Calculated properties

gas-phase reaction Sn(hmds)2 + H2O → Sn(hmds)(OH) + SiMe3(NHSiMe3), hmds: bis(trimethylsilyl)amido / transition-state theory on r²SCAN-D4//PBE0-D3(BJ) (remark: not checked against measurements; the reactants first form a complex; the barrier from the reactants' complex may be much higher) / log10 of the rate per molecule in s⁻¹ under 100 Pa of the co-reactant (200 °C): 4.7 / log10 of the rate per molecule in s⁻¹ under 100 Pa of the co-reactant (300 °C): 4.2 / log10 of the rate per molecule in s⁻¹ under 100 Pa of the co-reactant (400 °C): 3.8
gas-phase reaction FeCp2 + NH3 → FeCp(NH2) + CpH / transition-state theory on ωB97M(2)//PBE0-D3(BJ) (remark: not checked against measurements; the saddle lies below the separated products; far from the other functionals; the products need a change of spin; the barrier from the reactants' complex may be much higher) / log10 of the rate per molecule in s⁻¹ under 100 Pa of the co-reactant (200 °C): -33.5 / log10 of the rate per molecule in s⁻¹ under 100 Pa of the co-reactant (300 °C): -26.9 / log10 of the rate per molecule in s⁻¹ under 100 Pa of the co-reactant (400 °C): -22.3
the gas-phase reaction MoOF4 + NH3 → MoOF3(NH2) + HF / transition-state theory on PBE0-D3(BJ) (remark: not checked against measurements; the barrier from the reactants' complex may be much higher) / log10 of the rate per molecule in s⁻¹ under 100 Pa of the co-reactant (200 °C): -5.6 / log10 of the rate per molecule in s⁻¹ under 100 Pa of the co-reactant (300 °C): -4.2 / log10 of the rate per molecule in s⁻¹ under 100 Pa of the co-reactant (400 °C): -3.2
gas-phase reaction MoOBr3 + NH3 → MoOBr2(NH2) + HBr / transition-state theory on ωB97M-V//PBE0-D3(BJ) (remark: not checked against measurements; the barrier from the reactants' complex may be much higher) / log10 of the rate per molecule in s⁻¹ under 100 Pa of the co-reactant (200 °C): -3.2 / log10 of the rate per molecule in s⁻¹ under 100 Pa of the co-reactant (300 °C): -2.2 / log10 of the rate per molecule in s⁻¹ under 100 Pa of the co-reactant (400 °C): -1.5
the gas-phase reaction In(OiPr)3 + H2S → In(OiPr)2(SH) + iPrOH / transition-state theory on PBE0-D3(BJ) (remark: not checked against measurements; the reactants first form a complex; the barrier from the reactants' complex may be much higher) / log10 of the rate per molecule in s⁻¹ under 100 Pa of the co-reactant (300 °C): 6.6 / log10 of the rate per molecule in s⁻¹ under 100 Pa of the co-reactant (400 °C): 6.0
gas-phase reaction TiI4 + H2S → TiI3(SH) + HI / transition-state theory on r²SCAN-D4//PBE0-D3(BJ) (remark: not checked against measurements; the barrier from the reactants' complex may be much higher) / log10 of the rate per molecule in s⁻¹ under 100 Pa of the co-reactant (200 °C): -4.5 / log10 of the rate per molecule in s⁻¹ under 100 Pa of the co-reactant (300 °C): -3.1 / log10 of the rate per molecule in s⁻¹ under 100 Pa of the co-reactant (400 °C): -2.0
gas-phase reaction Hf(NEt2)4 + H2S → Hf(NEt2)3(SH) + HNEt2 / transition-state theory on PBE0-D3(BJ) (remark: not checked against measurements; the barrier from the reactants' complex may be much higher) / log10 of the rate per molecule in s⁻¹ under 100 Pa of the co-reactant (200 °C): 1.6 / log10 of the rate per molecule in s⁻¹ under 100 Pa of the co-reactant (300 °C): 1.6 / log10 of the rate per molecule in s⁻¹ under 100 Pa of the co-reactant (400 °C): 1.6
gas-phase reaction Ru(MeCp)(dmpd) + H2 → Ru(MeCp)H + Hdmpd, dmpd: 2,4-dimethylpentadienyl / transition-state theory on ωB97M-V//PBE0-D3(BJ) (remark: not checked against measurements; the saddle lies below the separated products; unsure, as CCSD(T) disagrees; oxidative addition wasn't searched) / log10 of the rate per molecule in s⁻¹ under 100 Pa of the co-reactant (200 °C): -17.2 / log10 of the rate per molecule in s⁻¹ under 100 Pa of the co-reactant (300 °C): -13.6 / log10 of the rate per molecule in s⁻¹ under 100 Pa of the co-reactant (400 °C): -11.0
gas-phase reaction TeMe2 + H2O → TeMe(OH) + CH4 / transition-state theory on ωB97M-V//PBE0-D3(BJ) (remark: not checked against measurements; the barrier from the reactants' complex may be much higher) / log10 of the rate per molecule in s⁻¹ under 100 Pa of the co-reactant (200 °C): -25.6 / log10 of the rate per molecule in s⁻¹ under 100 Pa of the co-reactant (300 °C): -20.6 / log10 of the rate per molecule in s⁻¹ under 100 Pa of the co-reactant (400 °C): -17.1
the gas-phase reaction In(OEt)3 + H2S → In(OEt)2(SH) + EtOH / transition-state theory on CCSD(T)//PBE0-D3(BJ) (remark: not checked against measurements; the reactants first form a complex; the barrier from the reactants' complex may be much higher) / log10 of the rate per molecule in s⁻¹ under 100 Pa of the co-reactant (200 °C): 6.0 / log10 of the rate per molecule in s⁻¹ under 100 Pa of the co-reactant (300 °C): 5.2 / log10 of the rate per molecule in s⁻¹ under 100 Pa of the co-reactant (400 °C): 4.7
gas-phase reaction ZrI4 + H2O → ZrI3(OH) + HI / transition-state theory on ωB97M(2)//PBE0-D3(BJ) (remark: not checked against measurements; the barrier from the reactants' complex may be much higher) / log10 of the rate per molecule in s⁻¹ under 100 Pa of the co-reactant (200 °C): 0.0 / log10 of the rate per molecule in s⁻¹ under 100 Pa of the co-reactant (300 °C): 0.6 / log10 of the rate per molecule in s⁻¹ under 100 Pa of the co-reactant (400 °C): 1.1
gas-phase reaction VEt4 + H2O → VEt3(OH) + C2H6 / transition-state theory on CCSD(T)//PBE0-D3(BJ) (remark: not checked against measurements; the barrier from the reactants' complex may be much higher) / log10 of the rate per molecule in s⁻¹ under 100 Pa of the co-reactant (200 °C): -1.7 / log10 of the rate per molecule in s⁻¹ under 100 Pa of the co-reactant (300 °C): -1.1 / log10 of the rate per molecule in s⁻¹ under 100 Pa of the co-reactant (400 °C): -0.6